First-principles data

Compound & Space group & Theory & R at λ = 450 nm [%] & R at λ = 550 nm [%] & R at λ = 633 nm [%] & R at λ = 650 nm [%] \\
\hline
Ni$_{8}$Si & #139 & r2SCAN & 62 & 66 & 66 & 67 \\
Zn$_{3}$Ag$_{9}$Ca$_{2}$ & #21 & r2SCAN & 71 & 77 & 82 & 83 \\
Mn2NiGe & F-43m & r2SCAN & 49 & 45 & 44 & 44 \\
Zn$_{4}$AuPd$_{3}$La$_{2}$ & #115 & r2SCAN & 49 & 60 & 58 & 58 \\
SnAg$_{2}$YS$_{4}$ & #119 & r2SCAN & 31 & 24 & 23 & 21 \\
CoIn2 & P4/mmm & r2SCAN & 44 & 51 & 55 & 55 \\
Y4Se7 & P-42m & r2SCAN & 23 & 18 & 13 & 13 \\
Sc$_{4}$NIBr$_{4}$ & #12 & r²SCAN+rVV10 & 23 & 27 & 34 & 33 \\
AgLuCsTe$_{3}$ & #63 & r²SCAN+rVV10 & 24 & 16 & 10 & 10 \\
Bi$_{3}$Ni & #62 & r²SCAN+rVV10 & 58 & 56 & 58 & 58 \\
MgPd5Pt2 & Pbam & r2SCAN & 65 & 68 & 71 & 71 \\
BiInPd & #63 & r²SCAN+rVV10 & 62 & 64 & 66 & 66 \\
tetragonal YC2 & I4/mmm & r2SCAN & 79 & 92 & 94 & 94 \\
Pt$_{4}$IrNi$_{4}$ & #139 & r2SCAN & 67 & 72 & 72 & 72 \\
In$_{3}$IrNb$_{12}$ & #47 & r2SCAN & 58 & 62 & 65 & 64 \\
Au$_{4}$GeBi$_{5}$ & #12 & r²SCAN+rVV10 & 66 & 71 & 74 & 74 \\
CuPt$_{3}$Rh$_{2}$ & #123 & r2SCAN & 71 & 75 & 77 & 77 \\
Zn$_{2}$Ag$_{9}$Mg & #123 & r2SCAN & 69 & 82 & 92 & 93 \\
Ta3Ru & Immm & r2SCAN & 61 & 61 & 61 & 61 \\
Sn$_{8}$AgCa$_{2}$ & #123 & r2SCAN & 76 & 80 & 81 & 81 \\
Ga$_{4}$Ir$_{5}$Y$_{2}$ & #69 & r2SCAN & 52 & 53 & 55 & 55 \\
Ca2CuGa7 & P-4m2 & r2SCAN & 61 & 58 & 57 & 57 \\
GdRh3Si2 & P6/mmm & r2SCAN & 43 & 63 & 63 & 62 \\
La2ScZrAs4 & P2/m & r2SCAN & 38 & 40 & 40 & 40 \\
AuTa$_{2}$ & #139 & r2SCAN & 59 & 55 & 57 & 58 \\
Sc$_{6}$Ge$_{2}$Te$_{3}$S & #12 & r2SCAN & 36 & 37 & 43 & 43 \\
Sr2ZnGa3Ge4 & P-4m2 & r2SCAN & 60 & 56 & 56 & 55 \\
ordered Ba$_{0.75}$Sr$_{0.25}$Pd$_{2}$ & #160 & r2SCAN & 43 & 52 & 54 & 54 \\
Ga$_{3}$Ni$_{4}$Mg$_{2}$ & #64 & r2SCAN & 49 & 56 & 62 & 63 \\
BaCu2Ga3 & P6/mmm & r2SCAN & 52 & 65 & 69 & 70 \\
BiAu$_{2}$BaAs & #11 & r²SCAN+rVV10 & 47 & 45 & 48 & 48 \\
Pt$_{2}$Mg$_{3}$Y & #12 & r2SCAN & 50 & 63 & 63 & 64 \\